First-principles data

HSE06 + one-dimensional multiphonon theory run on baddeleyite-type hafnium oxide, F–H complex (F_O–H_i), 3-fold Hf-coordinated O site, mean distance 2.08 Å, total magnetic moment 0 μB for q = 0 and 1 μB for q = -1 (remark: one charge is never the lowest (negative U); from an extrapolated curve; such values missed their lab check badly, and real capture can be far faster) finished: direct multiphonon capture cross-section at 300 K (electron capture at charge 0) = 1.3e-16 cm², direct multiphonon capture cross-section at 150 K (electron capture at charge 0) = 5.6e-18 cm², direct multiphonon capture cross-section at 450 K (electron capture at charge 0) = 5.3e-16 cm², direct multiphonon capture coefficient at 300 K (electron capture at charge 0) = 1.2e-09 cm³/s, activation energy of the capture cross-section near 300 K (electron capture at charge 0) = 0.10 eV
r2SCAN run on low-density non-crystalline InGaZnO4 (mass density 4.75 g/cm³), H atom (of a hydroxyl; nearest O at 0.992 and 1.73 Å; its O has Zn at 1.90 Å (which has 4 O), In at 2.12 Å (5 O)) at interstitial H (charge -1; as a hydroxyl; nearest metals Zn at 2.5 Å, In at 2.7 Å, In at 2.7 Å, Ga at 2.9 Å and Ga at 3.6 Å) (remark: such values missed their lab check, which had only other elements; a learned potential made the glass; it may ionize in a larger cell; metals trap two of the electrons, and in HSE06 such forms are almost never as stable as charge +1) finished: quadrupole coupling C_Q of ²H = 0.211 MHz, field-gradient asymmetry η = 0.11
r2SCAN run on wurtzite gallium nitride, interstitial Ir atom, total magnetization (μB): 1 for q = +2, 0 for q = +1 (remark: one charge is never the lowest (negative U); such values missed their lab check) finished: emission width at 0 K (electron capture at charge +2) = 0.41 eV
r2SCAN ΔSCF run on alpha-quartz silica (P3221), C at the Si position, charge 0, atom: Si with 4 O at 1.62 to 1.64 Å, 2.9 Å from the defect (remark: such values missed their lab check; the frozen core may make Si's shifts 10 to 20% too large) finished: core-level Si 2p binding-energy shift (relative to the perfect crystal) = 0.25 eV, initial-state part of the Si 2p shift (relative to the perfect crystal) = 0.31 eV, final-state (screening) part of the Si 2p shift (relative to the perfect crystal) = -0.06 eV
r2SCAN+rVV10 run on zb-AlN:Zn,V with Zn on 25% and V on 12.5% of cation sites, unstressed, disorder represented by a single Al30Zn12V6N48 quasirandom cell finished: effective coordination number of N = 3.7, mean bond length of N = 1.894 Å
rev-vdW-DF2 run on dissociation of Al(Me-amd)I2* to Al(Me-amd)I* and I* on Al/Ni-terminated NiAl(110), Me-amd: N,N'-dimethylacetamidinate (remark: this method puts whole depositions too far uphill) finished: reaction energy (each species adsorbed separately) = -0.36 eV
RPBE//rev-vdW-DF2 run on reaction Ru(C2H5)(Cp)* → Ru(C2H5)* + (Cp)* on Ru(0001) finished: activation barrier from the adsorbed reactant = 0.52 eV
ωB97M-V/C-PCM//B3LYP-D4 run on aqueous-phase Si–N bond cleavage by H2O in the silicon nitride model cluster Si(NH2)3-NHSi(OH)3, associative pathway in pure water, 3 extra explicit H2O (remark: this method missed its lab check) finished: Gibbs energy of the fourth intermediate relative to the separated reactants (adduct, 25 °C) = 27.9 kJ/mol, Gibbs energy of the fifth transition state relative to the separated reactants (Si-N breaks, 25 °C) = 41.5 kJ/mol, Gibbs energy of the product complex relative to the separated reactants (25 °C) = -55.9 kJ/mol
PBEsol run on Ruddlesden-Popper Sr5Ti4O13, (001) film clamped to the lattice of SrRuO3, space group Cc (remark: not checked against measurements; its symmetry isn't settled) finished: lowest zone-center optical phonon (44-atom cell, no LO-TO splitting) = 17 cm-1, highest zone-center optical phonon (44-atom cell, no LO-TO splitting) = 814 cm-1
rev-vdW-DF2 run on clean copper (100) surface, ordered monolayer of the thiol C12H26S (R-SH → RS* + ½ H2, R = dodecyl), areal density 3.94 nm⁻², 1-molecule supercell (remark: this kind of calculation missed its lab check; without the metal adatoms that real thiolates bind) finished: monolayer thickness (from the uncoated surface's top atom to the molecules', not counting H) = 12.3 Å
RPBE on rescaled r2SCAN geometries run on Ag (silver) (Fm-3m), O at a vacancy trap site, nearest neighbors of O: 4 Ag (remark: not checked against measurements) finished: binding energy of interstitial O to the vacancy (positive if they attract, without zero-point energy) = 0.30 eV, binding energy of interstitial O to the vacancy (positive if they attract, with zero-point energy from r2SCAN) = 0.32 eV
r2SCAN run on vacancy-compensated Sr-doped Pca2₁ HfO2, Sr on 3.12% of cation sites and vacancies on 1.56% of O sites, Hf31SrO63 SQS (one configuration), (001) film, in-plane strain +1% biaxial, single domain, long axis labelled 1, polarization axis labelled 3 with its sense taken from the fluorite parent (remark: not checked against measurements) finished: piezoelectric constant e33 = -1.63 C/m², piezoelectric constant e31 = -2.47 C/m², piezoelectric constant e32 = -1.73 C/m², piezoelectric constant e15 = -0.49 C/m², piezoelectric constant e24 = 0.43 C/m²